Simulation summary

Compound  System  Theory  Remark  Result
In at the Σ11 (113)[1-10] symmetric tilt grain boundary in bcc Mo  1 solute atom per 0.99 nm²  r2SCAN meta-GGA  only its sign was checked against measurements  free-surface minus interface segregation energy per solute atom (Rice-Wang, negative = embrittling), with the most stable site on either fracture surface -1.09 eV; areal change in separation energy caused by the solute, for the most favorable site on either fracture surface -0.18 J/m²
Ag-segregated Mo(110)/TiN(001) coincidence interface  solute coverage 1 atom per 0.84 nm², 12:10 coincidence cell, 26.2° rotation, TiN strained -1.9% and -4.1%  DFT (PBEsol)  the same calculation in r2SCAN missed its lab check; an idealized interface, with no sites tried inside the TiN; the fracture surfaces are metastable  free-surface minus interface segregation energy per solute atom (Rice-Wang, negative = embrittling), with the solute on the Mo fracture surface -1.23 eV
B at the Σ5 (210)[001] symmetric tilt grain boundary in bcc W  one solute atom per 0.90 nm²  r2SCAN meta-GGA  only its sign was checked against measurements; may depend strongly on the coverage; the fracture surfaces are metastable  free-surface minus interface segregation energy per solute atom (Rice-Wang, negative = embrittling), with the most stable site on either fracture surface 0.28 eV
platinum at the coincidence-lattice interface between Mo(110) and bcc Ta(110)  interfacial solute density of one atom per 0.63 nm², 9:8 surface cells in coincidence at 19.5°, tantalum layer strained by 1.1% and 1.1%  DFT (PBEsol)  the same calculation in r2SCAN missed its lab check; an idealized interface, with no sites tried inside the Ta; an atom of the conductor has entered the other material  free-surface minus interface segregation energy per solute atom (Rice-Wang, negative = embrittling), with the solute on the Ta fracture surface -1.40 eV
In at the [001] Σ13 (510) symmetric tilt grain boundary in fcc Cu  1 solute atom per 0.98 nm²  r2SCAN meta-GGA  only its sign was checked against measurements  Rice-Wang embrittlement energy per solute atom, signed negative for embrittlers and positive for cohesion enhancers, solute not redistributed after cleavage -0.04 eV; change in work of separation per unit area (solute left in its as-cleaved position) -0.01 J/m²
Al at the Rh(111)/Ti(0001) coincidence interface  interfacial solute density of one atom per 1.00 nm², 16:13 surface cells in coincidence at 13.9°, titanium layer strained by 1.6% and 1.6%  RPBE  the same calculation in r2SCAN missed its lab check; an idealized interface, with no sites tried inside the Ti; the conductor would break within itself first  free-surface minus interface segregation energy per solute atom (Rice-Wang, negative = embrittling), with the solute on the Ti fracture surface 1.97 eV
Si-for-Ta substitution at the (10-12) twin interface in WC-type TaN  1 solute atom per 0.69 nm²  r2SCAN meta-GGA  not checked against measurements  Rice-Wang embrittlement energy per solute atom, signed negative for embrittlers and positive for cohesion enhancers, solute not redistributed after cleavage -0.73 eV; change in work of separation per unit area (solute left in its as-cleaved position) -0.17 J/m²; segregation energy at the free surface without solute redistribution after cleavage, zero at a substitutional site in bulk TaN (negative = segregates) -2.72 eV
Mo substituting for Al at the Σ5 (210)[001] symmetric tilt grain boundary in CsCl-type RuAl  one solute atom per 1.19 nm²  r2SCAN meta-GGA  not checked against measurements; the host has moments that may be an artifact  free-surface minus interface segregation energy per solute atom (Rice-Wang, negative = embrittling), with the most stable site on either fracture surface 0.19 eV; areal change in separation energy caused by the solute, for the most favorable site on either fracture surface 0.03 J/m²; surface segregation energy from a substitutional site in bulk RuAl, solute at its most stable site on either fracture surface (negative if bound) 0.18 eV